When the aluminum–aluminum complex (Al_Si–Al_Si) in 4H-silicon carbide (P6_3mc, no. 186) (lowest formation energy configuration for each q) is calculated with r2SCAN (remark: the pair may not be bound; not checked against measurements), the ΔV_rel (q = -2, EF = EV) is 7.6 Å^3, the defect relaxation volume in charge state -2 at EF = E_CBM is 6.9 Å^3, the biaxial strain coefficient of the formation energy ((001) plane, tensile strain positive) in charge state -2, Fermi energy at the valence-band maximum is -141 meV/%, the strain derivative of the defect formation energy for uniaxial stress along [100] (tensile strain positive), charge state -2, EF at the VBM, minimum over defect orientations is -57 meV/% and the maximum strain derivative of the defect formation energy over orientations, uniaxial tension along [100], charge state -2, Fermi level at the VBM is -55 meV/%.
When Al on Si's site next to S on Si's site in diamond cubic Si (Fd-3m) (in its lowest form at each charge) is calculated with DD-r2SCAN, the ΔV_rel (q = +1, EF = EV) is 3.6 Å^3, the defect relaxation volume in charge state +1 at EF = E_CBM is 0.9 Å^3, the biaxial strain coefficient of the formation energy ((001) plane, tensile strain positive) in charge state +1, Fermi energy at the valence-band maximum is -28 meV/%, the strain derivative of the defect formation energy for uniaxial stress along [110] (tensile strain positive), charge state +1, EF at the VBM, minimum over defect orientations is -17 meV/% and the maximum strain derivative of the defect formation energy over orientations, uniaxial tension along [110], charge state +1, Fermi level at the VBM is -10 meV/%.